DFT results

## monoclinic HfO2 [P21/c], Mg on Hf's site next to S on O's site, charge -1, spin 1/2, on the O site with 3 Hf at a mean 2.08 Å, about C1 symmetry, nucleus: Hf with 6 O at 2.09 to 2.22 Å and 1 S at 2.47 Å, 2.47 Å from the atom with the most spin
DD-PBE0 on HSE06 geometries results
remark: this charge is never the stable one; the isotropic part lacks core polarization
isotropic component of the ¹⁷⁷Hf hyperfine tensor: -14.2 MHz
dipolar ¹⁷⁷Hf hyperfine coupling constant T (A∥ = a$_{iso}$ + 2T): -0.58 MHz

## reaction Rh(MeCp)(chd)* → Rh(cyclo[C(CH2)CHCHCHCH])(chd)* + H* on Rh(111) precovered with 7.6 O per nm², 1.57 nm² cell, chd: 1,3-cyclohexadiene
harmonic transition-state theory on RPBE//rev-vdW-DF2 results
remark: includes a transfer of charge that depends on the cell, and is probably overstated; the layer has a lower arrangement that the search missed; the barrier may be too high, as the path starts above the reactants' lowest state; the layer rearranges into a higher form than its reference, and a lower one may exist; the search may have missed a lower arrangement of the layer; may be too fast, as any rise to the separated fragments isn't counted
log₁₀ of the forward rate constant k$_f$ (s⁻¹) at 200 °C: -7.2
log₁₀ of the forward rate constant k$_f$ (s⁻¹) at 300 °C: -3.9
log₁₀ of the forward rate constant k$_f$ (s⁻¹) at 400 °C: -1.5

## Hf(NH$_3$)F$_2$* → Hf(NH$_2$)F$_2$* + H* on Hf/N-terminated HfN(100)
r²SCAN+rVV10//rev-vdW-DF2 results
remark: the same calculation in rev-vdW-DF2 missed its lab check; the barrier may be too low, as DFT didn't follow the whole path
activation energy (E$_a$) relative to the adsorbed reactant state: 0.56 eV

## the aqueous cleavage of the Ge-N bond of GeF3-NH2 (a cluster model of the oxidised surface of a nitride of Ge) by HF with H3O⁺, 3 further explicit waters, etchant at 1 mol/L, its parts already together, an alternative to the lowest path found, associative path
r²SCAN-D4/SMD//B3LYP-D4 results
remark: this method missed its lab check; rough, as a constrained structure stands in for a saddle
activation free energy at 25 °C (largest rise from the reactants or any earlier minimum): 98.4 kJ/mol

## wurtzite GaN with Zn on 37.5% of the cation sites and Mo on 12.5% of the cation sites, stress-free, one quasi-random Ga24Zn18Mo6N48 cell, lowest unconstrained path found for polarization reversal in 48 formula units
r2SCAN results
remark: not checked against measurements; a structure wasn't relaxed in its final electronic state; a structure has almost no gap, so the k-mesh may be too coarse; sensitive to the k-mesh or electronic state
transition-state energy for polarization switching, relative to the initial polar state: 75.6 meV per formula unit

## the second intermediate in the aqueous cleavage of the Si-H bond of Si(SiH3)(OH)2-H (a cluster model of silicon) by NH2O⁻, 3 further explicit waters, etchant at 1 mol/L, associative path; at this point: with the bond broken and a new group on the center
ωB97M-V/SMD//B3LYP-D4 results
IAO atomic charge at the Si centre: 1.50 e
IAO charge on the leaving H: -0.53 e

## the Σ9 (552)/(-1-12)[1-10] asymmetric tilt grain boundary in bcc Ta
r²SCAN + Landauer transport results
remark: this method missed its lab check; may depend on the cell's size; may not be converged
AR: 1.20 fΩ m²
average electron reflection coefficient, incident from the (552) grain: 67.2 %
average electron reflection coefficient, incident from the ($\bar{1}$$\bar{1}$2) grain: 67.5 %
G/A (Landauer): 0.5618 ×10¹⁵ S/m²

## GaP [F-43m], N on P's site at the coherent twin boundary on (111), a rotation twin, charge 0
PBEsol on rescaled r²SCAN geometries (VASP) results
remark: not checked against measurements
E$_{seg}$ at the site nearest the fault plane, negative for binding: 0.006 eV
minimum segregation energy among sites near the fault, negative if attractive: 0.000 eV

## the aqueous cleavage of the Si-H bond of SiH2(OH)-H by OH⁻, 3 further explicit waters, etchant at 1 mol/L, associative path
ωB97M-V/SMD//B3LYP-D4 results
remark: this method missed its lab check
product-complex free energy at 25 °C, referenced to the free reactants: -90.8 kJ/mol

## Pb2ZrTiO6 [R3m], interstitial Fe
HSE06 results
nearest-neighbour distance d$_{NN}$ of Fe (neighbour: O), charge +5: 1.78 Å
nearest-neighbour distance d$_{NN}$ of Fe (neighbour: O), charge +4: 1.79 Å
nearest-neighbour distance d$_{NN}$ of Fe (neighbour: O), charge +3: 1.82 Å
nearest-neighbour distance d$_{NN}$ of Fe (neighbour: O), charge +2: 1.97 Å
nearest-neighbour distance d$_{NN}$ of Fe (neighbour: O), charge +1: 2.05 Å
nearest-neighbour distance d$_{NN}$ of Fe (neighbour: O), charge 0: 1.94 Å

## vanadium mononitride (VN) [P$\bar{6}$m2], Ta interstitial (Ta$_\text{i}$)
RPBE on r²SCAN geometries results
remark: not checked against measurements; it pushes an atom of V off its site
Ta defect formation energy (reference: elemental bulk Ta): 9.15 eV

## aluminium fluoride (AlF$_3$), F PKA, 176-atom α-AlF$_3$ supercell at 0 K, 2-fold Al-coordinated recoil atom, direction ≈ [$\bar{1}$010] + 3°, 78° to the nearest bond, b = 0.2 Å for the F atom 3.4 Å ahead
r²SCAN molecular dynamics results
remark: not checked against measurements; from the kinematics of one head-on collision with a free atom
minimum xenon ion kinetic energy to reach the recoil threshold for any stable defect: 44.6 eV
threshold electron energy for any lasting knock-on damage: 149 keV

## amorphous oxide of In and Zn in the atomic ratio 5:1, O atom (bonded to 3 In; 2.68 Å from the defect) at interstitial H (charge -1; as a hydroxyl; nearest metals In at 2.5 Å, In at 2.6 Å, In at 2.6 Å, In at 2.8 Å and In at 2.9 Å)
r2SCAN results
remark: such values missed their lab check; a learned potential made the glass; it may ionize in a larger cell; metals trap two of the electrons, and in HSE06 such forms are almost never as stable as charge +1
oxygen-17 quadrupolar coupling C_Q: 5.38 MHz
η (EFG): 0.32

## magnesia (MgO) [Fm$\bar{3}$m], Cd at the Mg position (CdMg), net magnetization 1 μB (q = +1), 0 μB (q = 0)
HISS results
remark: this method missed its lab check
(0/1+) donor level above the valence band: 0.55 eV
(0/1+) donor level below the conduction band: 7.26 eV

## amorphous In-Ga-Zn oxide (In:Ga:Zn = 3:1:1), O atom (bonded to 2 Ga and 1 Zn; 3.89 Å from the defect) at interstitial H (charge -1; as a hydroxyl; nearest metals Zn at 2.5 Å, Ga at 2.7 Å, In at 2.7 Å, Zn at 2.7 Å and In at 2.9 Å)
LAK on r²SCAN geometries results
remark: such values missed their lab check; a learned potential made the glass; it may ionize in a larger cell; metals trap two of the electrons, and in HSE06 such forms are almost never as stable as charge +1
oxygen-17 quadrupolar coupling C_Q: 5.41 MHz

## (0001)-oriented α-Al$_2$O$_3$ with its surface hydroxylated to 15.3 bridging OH per nm², Cl atom (bonded to 2 Al; accepting an H bond from O) of intact adsorbed Al2Cl6, areal coverage of 0.73 per square nanometer
PBEsol ΔSCF on r²SCAN+rVV10 geometries results
remark: not checked against measurements; partly dissociated, with a bond stretched by over 18%
Cl 2p3/2 BE shift from Cl with 2 bonded Al neighbors in Al$_2$Cl$_6$ vapor: -4.25 eV